Computed values

ωB97X-D3(BJ) gives the reactant complex (RC) of the protolysis PtF6(g) + HI(g) → PtF5I(g) + HF(g) (triplet electronic state) a d(Pt–F) for the bond broken by the reaction of 2.00 angstrom, a MBO of the Pt–F bond that breaks in the reaction of 0.45, a d(H–I) for the bond broken by the reaction of 1.62 angstrom, a MBO of the H–I bond that breaks in the reaction of 0.96, a Pt–I separation for the bond created by the reaction of 3.54 angstrom and a Mayer bond order of the Pt–I bond formed in the reaction of 0.00.
ωB97X-D3(BJ) predicts that PtF6 + Al(CH3)2Cl → PtClF5 + Al(CH3)2F (gas-phase ligand exchange) has an internuclear separation of the reacting Pt–F bond in the first reactant of 1.82 angstrom, a Mayer bond index for the Pt-F bond that reacts in the first reactant of 0.93, a Hirshfeld partial charge on the Pt atom of the first reactant of 1.05 e, a reacting Al-Cl bond distance in reactant 2 of 2.11 angstrom, an Al-Cl Mayer BO (reacting bond, reactant 2) of 1.14 and a Hirshfeld charge at the Al center of the second reactant of 0.58 e.
ωB97X-D3(BJ) predicts that an intermediate of the gas-phase protolysis PtF6 + HCl → PtClF5 + HF (triplet, whose only reacting bonds are the old Pt-F and the new H-F) has a d(Pt–F) for the bond broken by the reaction of 2.10 angstrom, a MBO of the Pt–F bond that breaks in the reaction of 0.35, a d(H–Cl) for the bond broken by the reaction of 1.87 angstrom, a MBO of the H–Cl bond that breaks in the reaction of 0.25, a Pt–Cl separation for the bond created by the reaction of 3.66 angstrom and a Mayer bond order of the Pt–Cl bond formed in the reaction of 0.00.